Simulation summary

r²SCAN+rVV10 run on NH4B6PO10(OH)4·H2O in No. 2 finished: elastic constant (C45) = -13.8 GPa, elastic constant (C46) = 10.3 GPa, elastic constant (C56) = -11.8 GPa
r2SCAN run on Ta8Nb2Al in No. 2 finished: elastic constant (C11) = 271 GPa, elastic constant (C12) = 143 GPa, elastic constant (C13) = 138 GPa, elastic constant (C22) = 269 GPa, elastic constant (C23) = 159 GPa, elastic constant (C33) = 268 GPa
r²SCAN+U run on SrCoSbO5 in No. 15 (remark: elastically unstable) finished: elastic constant (C44) = 1.5 GPa, elastic constant (C55) = 74.2 GPa, elastic constant (C66) = 27.4 GPa, elastic constant (C15) = 49.6 GPa, elastic constant (C25) = 15.1 GPa, elastic constant (C35) = -4.9 GPa
r²SCAN+rVV10 run on Ba2ScAlTe5 in No. 36 finished: elastic constant (C11) = 73.8 GPa, elastic constant (C12) = 19.3 GPa, elastic constant (C13) = 26.5 GPa, elastic constant (C22) = 42.8 GPa, elastic constant (C23) = 26.4 GPa, elastic constant (C33) = 46.6 GPa